First-principles data

Within vdW-DF-cx, cesium gadolinium mercury selenide (CsGdHgSe$_{3}$) [Cmcm] (remark: in its own antiferromagnetic order) is found to have a magnetic moment per atom of 0.00 μB per atom.
the Ti-Ga compound Ti$_{2}$Ga [P6$_{3}$/mmc] was studied in RPBE, where its magnetic moment per atom equals 0.00 μB per atom.
When Co2TiAl (Fm-3m) is measured, the saturation moment per atom is 0.177 μB (L2_1). Heusler Co2TiAl [Fm-3m] was studied in B3LYP (remark: in its own antiferromagnetic order), where its magnetic moment per atom equals 0.00 μB per atom.
ZrIr [Pm-3m] was studied in SCAN, where its magnetic moment per atom equals 0.00 μB per atom.